DFT results

When InSi2 [#166] is calculated with HSE12s, the lowest optical phonon at the zone centre (negative if imaginary) is 31.73 cm⁻¹. We ran PBEsol+D3(BJ) on wurtzite ZnSe [P63mc] (-4.5% biaxial strain in the (10-10) plane) and found that its lowest optical phonon at the zone centre (negative if imaginary) is 36.74 cm⁻¹, its mean electronic relative permittivity is 7.257 and its long-wavelength refractive index (mean over directions) is 2.694. Experimentally, unstrained ZnSe (F-43m) has an electronic permittivity of 5.7 and a refractive index of 2.4 (infrared). We ran BEEF-vdW on Ga5PAsSb3 [R3m] (+1.6% biaxial strain in the (10-10) plane) and found that its lowest optical phonon at the zone centre (negative if imaginary) is 36.27 cm⁻¹. When In4N2PAs [#6] (+4.5% shear strain between [010] and [001]) is calculated with r²SCAN, the lowest optical phonon at the zone centre (negative if imaginary) is 43.86 cm⁻¹. When Zr3HfN4 [#25] is calculated with SevenNet-0 (machine-learned potential), the lowest optical phonon at the zone centre (negative if imaginary) is 121.6 cm⁻¹. We ran PET-OMat-S (machine-learned potential) on TaPd2 [#71] (+3.6% biaxial strain in the (001) plane) and found that its lowest optical phonon at the zone centre (negative if imaginary) is 96.01 cm⁻¹. When In4N3Sb [R3m] is calculated with PET-OMat-S (machine-learned potential), the lowest optical phonon at the zone centre (negative if imaginary) is 22.24 cm⁻¹. We ran SevenNet-0 (machine-learned potential) on NbMoRuPt [Ama2] and found that its lowest optical phonon at the zone centre (negative if imaginary) is 60.14 cm⁻¹. We ran GGA-PBEsol on NiPd3In2 [#164] (on the lattice of NiCu3In2) and found that its lowest optical phonon at the zone centre (negative if imaginary) is 95.28 cm⁻¹. When Ni3Zn3Al [#166] is calculated with GGA-PBEsol, the lowest optical phonon at the zone centre (negative if imaginary) is 79.18 cm⁻¹, the resistivity from phonons at 300 K (in the basal plane) is 15.33 μΩ cm, the resistivity from phonons at 300 K (along c) is 13.93 μΩ cm, the electron-phonon coupling constant λ is 0.240 and the electrons' mean free path at 300 K is 9.765 nm. When Au4In7Pd [P-43m] is calculated with r²SCAN, the lowest optical phonon at the zone centre (negative if imaginary) is 11.19 cm⁻¹. When chalcopyrite ZnGeAs2 [#122] (-3% uniaxial strain along [100], other dimensions held) is calculated with SevenNet-0 (machine-learned potential), the lowest optical phonon at the zone centre (negative if imaginary) is 61.62 cm⁻¹. When CaLaRuCu [#38] is calculated with HSE, the lowest optical phonon at the zone centre (negative if imaginary) is 59.92 cm⁻¹. When Ga3AlP2Sb2 [#156] (-1% uniaxial strain along [11-20]) is calculated with PET-OMat-S (machine-learned potential), the lowest optical phonon at the zone centre (negative if imaginary) is 35.75 cm⁻¹. We ran r²SCAN on CaAu3SnGe [P-6m2] and found that its lowest optical phonon at the zone centre (negative if imaginary) is -39.83 cm⁻¹. When Hf4InAl [#187] is calculated with HSE12, the lowest optical phonon at the zone centre (negative if imaginary) is 66.12 cm⁻¹. When ScRhNiGa [#216] is calculated with HISS, the lowest optical phonon at the zone centre (negative if imaginary) is 145.2 cm⁻¹. When In2Al4N3As3 [#156] is calculated with PET-MAD-S 1.6 (machine-learned potential), the lowest optical phonon at the zone centre (negative if imaginary) is 37.22 cm⁻¹. When AlN [R3m] (-0.8% uniaxial strain along [0001]) is calculated with GGA-PBEsol, the lowest optical phonon at the zone centre (negative if imaginary) is 137.6 cm⁻¹, the mean lattice thermal conductivity at 300 K is 209.1 W/(m K), the lattice thermal conductivity across the c axis at 300 K is 230.8 W/(m K) and the mean lattice thermal conductivity at 300 K with a single isotope of each element is 209.3 W/(m K). When unstrained AlN (P63mc) is measured, the thermal conductivity is 170 W/(m K) (manufacturer's data). When unstrained AlN (wurtzite, P63mc) is measured, the thermal conductivity is 260 W/(m K). We ran EAM (force field) on Pd2Ag3 [#12] and found that its lowest optical phonon at the zone centre (negative if imaginary) is 108.8 cm⁻¹. When BaMg2SeS2 [Immm] (-1.5% uniaxial strain along [001]) is calculated with r²SCAN, the lowest optical phonon at the zone centre (negative if imaginary) is 53.84 cm⁻¹, the mean electronic relative permittivity is 4.833 and the long-wavelength refractive index (mean over directions) is 2.198. We ran r²SCAN on FeSeS [#31] (+2.25% shear strain between [010] and [001]) and found that its lowest optical phonon at the zone centre (negative if imaginary) is 164.9 cm⁻¹, its mean lattice thermal conductivity at 300 K is 24.65 W/(m K) and its mean lattice thermal conductivity at 300 K with a single isotope of each element is 27.27 W/(m K). When Cu2Al2SeS3 [#5] is calculated with PET-OMAD-S (machine-learned potential), the lowest optical phonon at the zone centre (negative if imaginary) is 65.79 cm⁻¹. We ran r²SCAN on SnPb2CGe2 [#119] (+1.8% shear strain between [001] and [110]) and found that its lowest optical phonon at the zone centre (negative if imaginary) is 39.98 cm⁻¹.